DFT results

| crystal | system | functional | remark | EB(Rh 3d5/2) (EF = 0, calibrated to one experimental line) [eV] | rhodium 3d5/2 core-electron binding energy shift (ΔCEBE) from the same level in the substrate [eV] |
|---|---|---|---|---|---|
| Rh(111) (clean surface) | surface Rh atom (bonded to 9 Rh, and to Mo of the adsorbate; 0.1 Å above the adsorbate-free surface's top heavy atom) beside reacted MoOCl4 (split into Cl2MoO (on Rh) and 2 × Cl (on Rh)), coverage 1.01 per nm² | RPBE ΔSCF on r²SCAN+rVV10 geometries | its lab check passed, but had no case like this; other products may be lower | 307.32 | 0.11 |